First-principles data

Task: estimate the hybrid DFT (HSE06) result for ScCuSTe (C2/m).
Answer: energy of formation -1.2 eV per atom